Simulation summary

At the r²SCAN+D4 level, the (0001) facet of rhombohedral SbSe2 [R-3m, no. 166] shows a specific surface energy of 0.17 J m⁻².
According to r²SCAN+U, orthorhombic ScW12Mo11O48 [Cmmm, no. 65] has a computed band-gap energy of 0.53 eV.